Simulation summary

| Crystal | Space group | System | Functional | Shortest Fe–O separation, defect charge 0 [Å] | Δr(Fe) from the lattice site, q = 0 [Å] | Shortest Fe–O separation, defect charge -1 [Å] | Δr(Fe) from the lattice site, q = -1 [Å] | Shortest Fe–O separation, defect charge -2 [Å] | Δr(Fe) from the lattice site, q = -2 [Å] |
|---|---|---|---|---|---|---|---|---|---|
| rhombohedral O6 Pb2 Ti1 Zr1 | R3m, no. 160 | iron substituting for lead, lattice site of multiplicity 3 and Wyckoff letter a, bonded to 9 O, bond lengths averaging 2.77 Å | DFT (r2SCAN) | 1.99 | 1.27 | 2.04 | 1.39 | 2.02 | 1.50 |